First-principles data

At the DFT-r2SCAN level, a CoTa(10-10) slab in P6_3/mmc (12.9 Å film) shows a mean nearest-neighbour (NN) spacing of 2.461 Å, a slab thickness d between the centres of the outermost atoms of 11.55 Å and a smallest interatomic separation of 2.141 Å.
According to DFT-r2SCAN, a Pd8Pt2Rh(110) slab in C2/m (11.2 Å film) has a mean nearest-neighbour (NN) spacing of 2.686 Å, a slab thickness d between the centres of the outermost atoms of 10.60 Å and a smallest interatomic separation of 2.638 Å.
At the r2SCAN+rVV10 level, an ultrathin sheet of SnSi4C3Ge2 in Imm2 (2 layers) shows a mean nearest-neighbour (NN) spacing of 2.025 Å, a height difference Δz between the highest and lowest atoms of 28.12 Å and an average interlayer spacing of 15.94 Å.
According to DFT-r2SCAN, an AgPd4O8(110) slab in C2/m (15.6 Å film) has a mean nearest-neighbour (NN) spacing of 1.997 Å, a slab thickness d between the centres of the outermost atoms of 14.94 Å and a smallest interatomic separation of 1.902 Å.
At the DFT-r2SCAN level, a RhTa5(010) slab in Cmmm (6.8 Å film) shows a mean nearest-neighbour (NN) spacing of 2.736 Å, a slab thickness d between the centres of the outermost atoms of 4.471 Å and a smallest interatomic separation of 2.701 Å.
At the DFT-r2SCAN level, the (100) surface of NiAgZn4 in C2/m (8.6 Å film) shows a mean nearest-neighbour (NN) spacing of 2.489 Å, a slab thickness d between the centres of the outermost atoms of 6.846 Å and a smallest interatomic separation of 2.433 Å.
At the DFT-r2SCAN level, a Sn2Pt(010) slab in P2_1/c (9.9 Å film) shows a mean nearest-neighbour (NN) spacing of 2.636 Å, a slab thickness d between the centres of the outermost atoms of 8.397 Å and a smallest interatomic separation of 2.614 Å.
According to DFT-PBEsol, a (001)-oriented film of AgYS2 (about 12 Å thick (on the ordered crystal's own axes), with Se for the outermost S) has a mean nearest-neighbour (NN) spacing of 2.617 Å, a height difference Δz between the highest and lowest atoms of 10.88 Å and a nearest-neighbour distance from a substitution site to the rest of the slab of 2.651 Å.